CuInAl4S8 (space group F-43m) by r²SCAN -> formation energy per atom -1.1 eV per atom
Mg3MnTe4 (space group P-3m1), temperature: 300, grain: 50 by Boltzmann equation in r2SCAN (remark: without scattering by spins) -> direction-averaged lattice contribution to the thermal conductivity at 300 K from Boltzmann transport theory at the r2SCAN level 1.60 W m-1 K-1, minimum principal component of κph(300 K) from the BTE at the r²SCAN level 1.40 W m-1 K-1, lattice thermal conductivity anisotropy ratio κ_max/κ_min at 300 K (BTE, r2SCAN) 1.42, direction-averaged κL (r2SCAN, 300 K, 50 nm grains) 1.2 W m-1 K-1